Calculations on BaSrAg2P2 [P-3m1] with r²SCAN (remark: doubtful) yield an effective mass of electrons of 1.01 mₑ.
Calculations on Al2Ga2SiO8 [C2/m] with r²SCAN yield a D_calc of 4.526 g/cc, a mean NN distance of 1.809 Å, a cell length a of 11.98 Å, a unit-cell edge length b of 2.885 Å, a c-axis length of 9.177 Å and a conventional unit-cell parameter β of 126.0 deg.